Calculated properties

compound  system  theory  remark  energy relative to the polar form [meV per 8-atom cell]
an NbOI2-type monolayer of TiOF2  in a form with no polar shift, on its own relaxed lattice  DFT (PBEsol)  not checked against measurements; the polar form is unstable  112.48